| compound | case | functional | remark | energy with the rutile-structured bulk (P42/mnm) taken as zero [meV per cation] | relative energy of the corresponding bulk phase (bulk rutile, P42/mnm, taken as zero) [meV per cation] |
|---|---|---|---|---|---|
| a free-standing (100) film of 6 cation layers cut from α-PbO2-type (Pbcn) TiO2 | indexed on a 4.5 × 5.5 × 4.9 Å cell, bare | LDA on r2SCAN+rVV10 geometries | not checked against measurements; these methods wrongly put other TiO2 phases below rutile | 394.0 | -28.2 |